Simulation summary

antimony-doped β-Ga2O3 (C2/m) at a doping level of 9.5×10²⁰ cm⁻³ (2.5% of the gallium sites) (charge-neutral periodic doping, site bonded to 6 oxygen atoms, cell fixed to the undoped r2SCAN lattice, dopant site symmetry m, no spin-orbit interaction) was studied in TASK on r2SCAN geometries (remark: not checked against measurements), where its theoretical mean energy of the Sb s level in the gap (above the valence band edge) equals 2.62 eV, its theoretical bottom of the Sb s level in the gap (above the valence band edge) equals 2.50 eV, its theoretical top of the Sb s level in the gap (above the valence band edge) equals 2.65 eV, its filling of the Sb s level in the gap equals 100 % and its share on Sb of the Sb s level in the gap equals 36 %.

InGaZnO4 (R3m) with Sb on 4% of the Ga sites (4.9×10²⁰ cm⁻³) (crystal with Ga and Zn in separate layers, periodic array of neutral dopants, at the undoped r2SCAN lattice, no spin-orbit coupling) was studied in LAK on r2SCAN geometries (remark: not checked against measurements), where its theoretical mean energy of the Sb s level in the gap (above the valence band edge) equals 1.74 eV, its theoretical bottom of the Sb s level in the gap (above the valence band edge) equals 1.66 eV, its theoretical top of the Sb s level in the gap (above the valence band edge) equals 1.79 eV, its filling of the Sb s level in the gap equals 100 % and its share on Sb of the Sb s level in the gap equals 30 %.

In2O3:Sb (Ia-3, 6.25% of In sites, [Sb] = 1.9×10²¹ cm⁻³) (periodic supercell, dopant charge state q = 0, site next to 6 O, undoped r2SCAN cell parameters, SOC not included) was studied in DFT-r2SCAN (remark: not checked against measurements), where its theoretical mean energy of the Sb s level in the gap (above the valence band edge) equals 2.12 eV, its theoretical bottom of the Sb s level in the gap (above the valence band edge) equals 1.90 eV, its theoretical top of the Sb s level in the gap (above the valence band edge) equals 2.26 eV, its filling of the Sb s level in the gap equals 100 % and its share on Sb of the Sb s level in the gap equals 30 %.

rhombohedral InGaZnO4 (R3m) with Sb substituting for 25% of the Zn (3.1×10²¹ dopants per cm³) (periodically doped crystal, Ga and Zn segregated by layer, neutral dopants in a C_s configuration, cell held at the pristine r2SCAN size and shape, no spin-orbit interaction) was studied in LAK on r2SCAN geometries (remark: not checked against measurements; its carriers are neither clearly free nor bound; the valence band edge is ill-defined), where its theoretical mean energy of the Sb s level in the gap (above the valence band edge) equals 1.31 eV, its theoretical bottom of the Sb s level in the gap (above the valence band edge) equals 0.760 eV, its theoretical top of the Sb s level in the gap (above the valence band edge) equals 1.57 eV, its filling of the Sb s level in the gap equals 100 % and its share on Sb of the Sb s level in the gap equals 31 %.